DFT results

SiH3N(CH3)2* on Si-terminated C54-TiSi2(111) precovered by Cl* at 10.3 nm⁻², simulation cell of 1.36 nm² in the surface plane by RPBE//rev-vdW-DF2 (remark: the same calculation in rev-vdW-DF2 missed its lab check on clean surfaces; the surface itself rearranges; the layer rearranges into a lower form than its reference; it may split as it lands; the layer has a lower arrangement that the search missed; may include a further rebuilding of the surface) → energy of adsorption (negative = exothermic) 0.51 eV